Calculations on solid Ta(NtBu)(NMe2)3 (molecular crystal (hypothetical), prototype: Nb analogue, space group: R-3, f.u. per primitive cell: 2, disorder: approximated by an ordered model) with PBE0-D4//rev-vdW-DF2 (remark: the same calculation in rev-vdW-DF2 missed its lab check on differences between like compounds; melting and decomposition are ignored; this method overstates metal-organics' vapor pressures, on average over tenfold) yield a log₁₀(P_sat/Pa) at 25 °C of 2.5, a log₁₀(P_sat/Pa) at 75 °C of 4.5, a log₁₀(P_sat/Pa) at 125 °C of 6.0 and an equilibrium sublimation temperature at p = 1 Torr of 291 K.
Calculations on the reaction OH(surface) + 1/2 Br2(g) → Br(surface) + 1/2 O2(g) + 1/2 H2(g) on hydroxylated m-HfO2(-111) [2.3 terminal + 2.3 bridging OH nm⁻², 4.6 OH nm⁻² → Br] (simulation cell with a 1.31 nm² cross-section parallel to the surface) with r2SCAN+rVV10 (remark: not checked against measurements) yield an integral reaction energy at this coverage, averaged from zero coverage of 1.65 eV.
With B2GP-PLYP-D3(BJ)//ωB97X-D3(BJ), we obtain for the loss of OH from Sn(OH)2 to give Sn(OH) in the gas phase (remark: not checked against measurements) a bond dissociation energy (BDE) at 0 K of 4.10 eV.
Calculations on gaseous SiCl3(NH3) (name: amminetrichlorosilicon) with B2GP-PLYP-D3(BJ)//ωB97X-D3(BJ) (remark: not checked against measurements) yield a first vertical ionization energy of 7.84 eV, an adiabatic IE of 5.26 eV, an electron affinity (vertical) of 1.19 eV, an adiabatic electron affinity (anion is a weakly bound complex of fragments) of 2.81 eV and an anion VDE (anion is a weakly bound complex of fragments) of 3.95 eV.
Calculations on an isolated slab with 5 metal-atom layers built from bulk P21/c ZrO2 in the (111) orientation (clean slab with optimized in-plane lattice vectors, areas as cleaved) with r2SCAN+rVV10 (remark: not checked against measurements; rough) yield a ΔE(S→T) of 4.5 eV.
Calculations on CO adsorbed on clean cubic TaN(100) (distorted) (adsorbed as the whole molecule, 0.65 per square nanometre) with r2SCAN+rVV10 (remark: the thin slab distorts; the surface is metastable, as it has a lower form; at best metastable, as a reacted form is lower in r2SCAN+rVV10; a bond of the surface opens) yield an adsorbate net charge from Bader analysis of 0.67 e and an adsorbate-induced work function change of -0.52 eV.
With B2GP-PLYP-D3(BJ)//ωB97X-D3(BJ), we obtain for gaseous V(OH)4 (name: tetrahydroxovanadium) (remark: not checked against measurements) a first vertical ionization energy of 8.05 eV, an adiabatic IE of 7.51 eV, an electron affinity (vertical) of 0.38 eV, an adiabatic electron affinity of 1.30 eV and a vertical photodetachment energy of the anion of 2.03 eV.
With ωB97M-V/SMD//B3LYP-D4 with no outer waters, we obtain for the [Ge(C6H4O7)(OH)2(H2O)]²⁻ dianion in the aqueous phase (octahedral, singlet, ligand bound by 1 alcohol O and 2 carboxyl O; ligand, in any protonation state: citrate) an E_HOMO of -9.442 eV, an ε_LUMO (orbital may be diffuse) of 0.822 eV, an implicit solvation energy of -772.4 kJ mol⁻¹ and a dipole moment about the center of mass of 9.96 D.